First-principles data

Formula; Symmetry; System; Theory; Remark; Result
the product complex of the gas-phase ligand exchange WCl5 + Al(C2H5)3 → W(C2H5)Cl4 + Al(C2H5)2Cl; -; doublet; ωB97M-V//ωB97X-D3(BJ); "not checked against measurements; strong spin-orbit coupling is left out"; enthalpy at 298 K with respect to the infinitely separated reactants -177.7 kJ mol⁻¹
amorphous oxide of In and Ga in the atomic ratio 1:5; -; "Ga atom (with a share of the trapped electrons; neighbours O at 1.82, 1.88 and 1.94 Å; nearest metal Ga at 2.48 Å; 1.45 Å from the defect) at an O vacancy (charge 0; the missing O was bonded to 3 Ga; nearest metals Ga at 1.5 Å, Ga at 1.5 Å, Ga at 3.4 Å, Ga at 3.7 Å and Ga at 3.7 Å)"; r2SCAN; "such values missed their lab check; a learned potential made the glass; includes a lasting rearrangement of the glass"; "⁷¹Ga quadrupole coupling constant (C_Q) 23.5 MHz; EFG asymmetry parameter η 0.23"
bare CoSi2(111), ending in a Si-Co-Si trilayer; -; "Nb atom (in Cl3Nb; bonded to 3 Cl, and to 4 Si and 3 Co of the surface) of reacted NbCl5 (split into Cl3Nb (on Co and Si) and 2 × Cl (on Si)), coverage 0.91 per nm²"; r2SCAN ΔSCF on r2SCAN+rVV10 geometries; "its lab check passed, but had no case like this; its calibration, in a metal, may not carry over; other products may be lower; less sure for a transition metal in a compound"; Nb 3d5/2 binding energy (referenced to the Fermi level, calibrated to one measured line) 203.84 eV
gaseous CoI(CO)3; -; name: tricarbonyliodocobalt; G0W0@ωB97X-D3(BJ)//ωB97X-D3(BJ); "not checked against measurements; a ground state's spin is unsure"; "EB of occupied level 7 (numbered from the HOMO, degenerate levels grouped) 10.4 eV; EB of occupied level 8 (numbered from the HOMO, degenerate levels grouped) 11.0 eV; EB of occupied level 9 (numbered from the HOMO, degenerate levels grouped) 11.2 eV; EB of occupied level 10 (numbered from the HOMO, degenerate levels grouped) 15.6 eV; EB of occupied level 11 (numbered from the HOMO, degenerate levels grouped) 15.9 eV; EB of occupied level 12 (numbered from the HOMO, degenerate levels grouped) 17.1 eV"
α-cristobalite SiO2(101) with trimethylsiloxy and OH coverages of 2.4 and 2.4 nm⁻²; -; one impact of a neutral 50 eV Ar atom, incident along the normal, on a line that passes 1.79 Å from H 0.4 Å above the top and 1.19 Å from H 0.1 Å below the top, slab at 0 K, at the moment of the greatest force on the projectile; r2SCAN molecular dynamics; "the slab is thin for this impact; one trajectory, not a mean"; height of the topmost host atom minus that of the projectile 3.07 Å
carbon; Fd-3m, #227; magnesium-vacancy pair (Mg(C)–V(C)), charge -1, spin 3/2, about C2h symmetry, nucleus: C with 3 C at 1.50 to 1.51 Å and 1 Mg at 2.06 Å, 2.77 Å from the atom with the most spin, mean of 2 alike; r2SCAN on HSE06 geometries; "the ground state is unsure; in a test radical the isotropic part was over 25% off the all-electron value"; "¹³C Fermi contact term a 29.3 MHz; dipolar ¹³C hyperfine coupling constant T (A∥ = a_iso + 2T) 9.28 MHz"
silver in place of an zirconium atom in amorphous Ru50Zr50; -; unweighted average over sites; PBEsol on r2SCAN geometries; "not checked against measurements; a learned potential made the glass; only 1 site gave a value"; substitutional formation energy referenced to bulk Ag and bulk Zr 1.74 eV
Nb5B6; Cmmm, #65; cell chosen so that a < b; RPBE; not checked against measurements; "spin-summed Fermi surface area 24.1 Å⁻²; ⟨vF⟩ 6.09 ×10⁵ m/s; g(EF), electronic density of states per atom at the Fermi level 0.292 states/(eV atom)"